{"formula": "HfTa₂SnSe₈", "sg": "P2/m", "case": "neutral point defect V_Ta, 36-atom host supercell, chemical potentials taken from the elemental phases", "xc": "r²SCAN", "remark": "doubtful: it includes the strain energy of another functional's geometry", "defect formation enthalpy ΔHf [eV]": 3.87}
{"formula": "MgScPt", "sg": "P31m", "xc": "r²SCAN", "density of states N(E) averaged over approximately EF ± 0.4 eV [states/eV per atom]": 0.705}
{"formula": "Ti₃WRu₄", "sg": "R3̄m", "xc": "GGA-PBEsol", "bulk modulus B [GPa]": 254}
{"formula": "(010) RuPSe surface", "sg": "P2₁/c", "case": "8.9-Å-thick slab", "xc": "PET-OMAD-S (machine-learned potential)", "surface energy σ [J/m2]": 1.30}
{"formula": "SrYIr4", "sg": "F-43m", "xc": "DFT-LDA", "density of states N(E) averaged over approximately EF ± 0.4 eV [states/eV per atom]": 0.766}
{"formula": "Fr3Bi", "sg": "Fm-3m", "case": "Te substituting for Bi, 1 in 8", "xc": "r2SCAN+SOC", "remark": "doubtful: it includes the strain energy of another functional's geometry", "energy of substitution [eV]": -1.06}
{"formula": "K3BiAs6Se12", "sg": "P-3", "case": "neutral Se-on-As antisite, 44-atom cell", "xc": "r²SCAN", "calculated widest gap in the density of states around EF [eV]": 0.970, "calculated occupied-unoccupied gap [eV]": 0.000}
{"formula": "rubidium hexafluororuthenate(V)", "case": "thin (112̄0)-oriented layer, around 8 angstroms thick, outermost fluorine swapped out for chlorine", "xc": "HSE", "VBM depth below vacuum [eV]": 8.63}